crystal	system	method	result
gaseous MoOCl(NMe2)⁻	anion of: chloro(dimethylamido)oxomolybdenum	ωB97M-V//ωB97X-D3(BJ)	spin multiplicity of the lowest electronic state 2
gaseous MoCl(CO)5	name: pentacarbonylchloromolybdenum	ωB97M-V//ωB97X-D3(BJ)	spin multiplicity of the lowest electronic state 2
gaseous MoCl2(NMe2)⁺	cation of: dichloro(dimethylamido)molybdenum	ωB97M-V//ωB97X-D3(BJ)	spin multiplicity of the lowest electronic state 3
gaseous Si(vinyl)2	name: divinylsilicon	ωB97M-V//ωB97X-D3(BJ)	spin multiplicity of the lowest electronic state 1
gaseous Ru(acac)3	acac: acetylacetonate	ωB97M-V//PBE0-D3(BJ)	spin multiplicity (2S + 1) of the lowest-energy spin state 2
gaseous Ir(NO)	name: nitrosyliridium	ωB97M-V//ωB97X-D3(BJ)	spin multiplicity of the lowest electronic state 1
gaseous Nb(NtBu)(NEt2)2⁻	anion of: (tert-butylimido)bis(diethylamido)niobium	ωB97M-V//ωB97X-D3(BJ)	spin multiplicity of the lowest electronic state 1
gaseous MoHCl2⁻	anion of: dichlorohydridomolybdenum	ωB97M-V//ωB97X-D3(BJ)	spin multiplicity of the lowest electronic state 5
gaseous RuOF2⁻	anion of: difluorooxoruthenium	ωB97M-V//ωB97X-D3(BJ)	spin multiplicity of the lowest electronic state 2
gaseous AsEt⁻	anion of: ethylarsenic	ωB97M-V//ωB97X-D3(BJ)	spin multiplicity of the lowest electronic state 2
gaseous TaClBr3⁻	anion of: tribromochlorotantalum	ωB97M-V//ωB97X-D3(BJ)	spin multiplicity of the lowest electronic state 3
gaseous CoOF2⁻	anion of: difluorooxocobalt	ωB97M-V//ωB97X-D3(BJ)	spin multiplicity of the lowest electronic state 5
gaseous GaHMe⁻	anion of: hydrido(methyl)gallium	ωB97M-V//ωB97X-D3(BJ)	spin multiplicity of the lowest electronic state 1
gaseous AlCl(OH2)	name: aquachloroaluminium	ωB97M-V//ωB97X-D3(BJ)	spin multiplicity of the lowest electronic state 1
gaseous Mo(NtBu)H2	name: (tert-butylimido)dihydridomolybdenum	ωB97M-V//ωB97X-D3(BJ)	spin multiplicity of the lowest electronic state 3
gaseous Mo(CO)5(PMe3)	-	ωB97M-V//PBE0-D3(BJ)	ground-state spin multiplicity, M = 2S + 1 1